Calculated properties

Calculations on KLaZr2O6 in P4/mmm with MACE-MPA-0 (machine-learned potential) yield a shear modulus (Hill average) of 79.34 GPa, a Young's modulus (Hill average) of 205.0 GPa, an elastic constant C11 of 291.8 GPa, an elastic constant C12 of 82.65 GPa, an elastic constant C13 of 99.60 GPa and an elastic constant C33 of 334.3 GPa. In the lab, InN (P63mc) shows a Vickers hardness of 11.2 GPa. With GFN1-xTB (tight binding), we obtain for zinc-blende InN a shear modulus (Hill average) of 30.69 GPa, a Young's modulus (Hill average) of 81.34 GPa, an energy relative to the wurtzite structure of -9.39 meV/atom, a Poisson's ratio (Hill average) of 0.325, a Vickers hardness (empirical estimate) of 4.634 GPa and a longitudinal speed of sound in a polycrystal of 4.392 km/s. Calculations on B2 LuIr with SevenNet-0 (machine-learned potential) yield a shear modulus (Hill average) of 31.24 GPa, a Young's modulus (Hill average) of 87.66 GPa, an elastic constant C11 of 176.6 GPa, an elastic constant C12 of 138.3 GPa, an elastic constant C44 of 43.34 GPa and a Poisson's ratio (Hill average) of 0.403. Calculations on ordered In₀.₅Ga₀.₅P₀.₅Sb₀.₅ in R3m with PBE yield a shear modulus (Hill average) of 29.77 GPa, a Young's modulus (Hill average) of 74.81 GPa, an elastic constant C11 of 96.87 GPa, an elastic constant C12 of 31.67 GPa, an elastic constant C13 of 24.68 GPa and an elastic constant C33 of 105.2 GPa.